Q: What does HSE give for FrCsMn<sub>2</sub>Br<sub>6</sub> (P-6m2, no. 187) (remark: not the ground state; doubtful: it includes the strain energy of another functional's geometry)?
A: The enthalpy of mixing ΔH<sub>mix</sub> from the P63/mmc end members FrMnBr<sub>3</sub> and CsMnBr<sub>3</sub> is 0.898 meV atom⁻¹.